Calculated properties

free-standing (101) slab of polar orthorhombic (Pca21) HfO2 with 8 cation layers, polar axis along c, each face with 1 extra O in peroxide form per 36 Å² surface cell
functional: r²SCAN+rVV10
remark: not checked against measurements; it may have no barrier to the lower form; only metastable
layer-averaged bond length for cation layer 1 (layer 1 at the positive polar face): 2.069 Å
layer-averaged bond length for cation layer 2 (layer 1 at the positive polar face): 2.107 Å
layer-averaged bond length for cation layer 3 (layer 1 at the positive polar face): 2.128 Å
layer-averaged bond length for cation layer 4 (layer 1 at the positive polar face): 2.115 Å
layer-averaged bond length for cation layer 5 (layer 1 at the positive polar face): 2.111 Å
layer-averaged bond length for cation layer 6 (layer 1 at the positive polar face): 2.136 Å

free-standing (100) slab of polar orthorhombic (Pca21) Hf0.5Zr0.5O2 with 6 cation layers, -1.5% in-plane biaxial strain, no adsorbates, polar axis along [001], Hf and Zr on alternating planes
functional: r²SCAN+rVV10
remark: not checked against measurements
layer-averaged bond length for cation layer 1 (layer 1 at the positive polar face): 2.042 Å
layer-averaged bond length for cation layer 2 (layer 1 at the positive polar face): 2.105 Å
layer-averaged bond length for cation layer 3 (layer 1 at the positive polar face): 2.119 Å
layer-averaged bond length for cation layer 4 (layer 1 at the positive polar face): 2.119 Å
layer-averaged bond length for cation layer 5 (layer 1 at the positive polar face): 2.106 Å
layer-averaged bond length for cation layer 6 (layer 1 at the positive polar face): 2.040 Å

freestanding (101)-oriented tetragonal ZrO2 (P42/nmc) thin film with a thickness of 5 cation layers, planes indexed using lattice constants 3.6, 3.6, 5.2 Å, after adsorption of 6 H2O on each face of the 45 Å² cell
functional: r²SCAN+rVV10
remark: not checked against measurements
bond length averaged over cation layer 1 as counted from each of the two surfaces: 2.131 Å
bond length averaged over cation layer 2 as counted from each of the two surfaces: 2.151 Å
bond length averaged over cation layer 3 as counted from each of the two surfaces: 2.152 Å

a free-standing (100) film of 6 cation layers cut from brookite (Pbca) TiO2, indexed on a 9.2 × 5.4 × 5.1 Å cell, with 1 HF taken up on each face per 28 Å² cell
functional: r²SCAN+rVV10
remark: not checked against measurements
bond length averaged over cation layer 1 as counted from each of the two surfaces: 1.886 Å
bond length averaged over cation layer 2 as counted from each of the two surfaces: 1.941 Å
bond length averaged over cation layer 3 as counted from each of the two surfaces: 1.944 Å

substrate-free film with 6 layers of cations cut parallel to (001) from a theta-phase Al2O3 crystal (C2/m), indexed on a 11.8 × 2.9 × 5.6 Å cell, 2×1 cell, with 1 × (O replaced by 2 Cl) on each face per 34 Å² cell
functional: r²SCAN+rVV10
remark: not checked against measurements
bond length averaged over cation layer 1 as counted from each of the two surfaces: 1.894 Å
bond length averaged over cation layer 2 as counted from each of the two surfaces: 1.846 Å
bond length averaged over cation layer 3 as counted from each of the two surfaces: 1.850 Å

a free-standing (10-11) film of 8 cation layers cut from hexagonal (P-3m1) La2O3, indexed on a 3.9 × 3.9 × 6.1 Å cell, bare
functional: r²SCAN+rVV10
remark: not checked against measurements
bond length averaged over cation layer 1 as counted from each of the two surfaces: 2.367 Å
bond length averaged over cation layer 2 as counted from each of the two surfaces: 2.453 Å
bond length averaged over cation layer 3 as counted from each of the two surfaces: 2.434 Å
bond length averaged over cation layer 4 as counted from each of the two surfaces: 2.452 Å

a free-standing (11-20) film of 10 cation layers cut from wurtzite (P63mc) ZnO, with 1 HCl taken up on each face per 29 Å² cell
functional: r²SCAN+rVV10
remark: not checked against measurements
bond length averaged over cation layer 1 as counted from each of the two surfaces: 1.990 Å
bond length averaged over cation layer 2 as counted from each of the two surfaces: 1.964 Å
bond length averaged over cation layer 3 as counted from each of the two surfaces: 1.971 Å
bond length averaged over cation layer 4 as counted from each of the two surfaces: 1.969 Å
bond length averaged over cation layer 5 as counted from each of the two surfaces: 1.969 Å

unsupported 6-cation-layer slab model of the rutile (P42/mnm) SnO2 (100) surface, 2×1 cell, with 1 × (O replaced by 2 Cl) on each face per 30 Å² cell
functional: r²SCAN+rVV10
remark: not checked against measurements
bond length averaged over cation layer 1 as counted from each of the two surfaces: 2.152 Å
bond length averaged over cation layer 2 as counted from each of the two surfaces: 2.063 Å
bond length averaged over cation layer 3 as counted from each of the two surfaces: 2.062 Å

free-standing wurtzite (P6_3mc) GaN(11-20) slab with 11 cation layers, clean slab
functional: r²SCAN+rVV10
remark: not checked against measurements
bond length averaged over cation layer 1 as counted from each of the two surfaces: 1.869 Å
bond length averaged over cation layer 2 as counted from each of the two surfaces: 1.945 Å
bond length averaged over cation layer 3 as counted from each of the two surfaces: 1.954 Å
bond length averaged over cation layer 4 as counted from each of the two surfaces: 1.947 Å
bond length averaged over cation layer 5 as counted from each of the two surfaces: 1.948 Å
bond length averaged over cation layer 6 as counted from each of the two surfaces: 1.948 Å

a free-standing (11-20) film of 10 cation layers cut from wurtzite (P63mc) AlN, with 4 H2O taken up on each face per 27 Å² cell
functional: r²SCAN+rVV10
remark: not checked against measurements
bond length averaged over cation layer 1 as counted from each of the two surfaces: 1.812 Å
bond length averaged over cation layer 2 as counted from each of the two surfaces: 1.872 Å
bond length averaged over cation layer 3 as counted from each of the two surfaces: 1.892 Å
bond length averaged over cation layer 4 as counted from each of the two surfaces: 1.887 Å
bond length averaged over cation layer 5 as counted from each of the two surfaces: 1.888 Å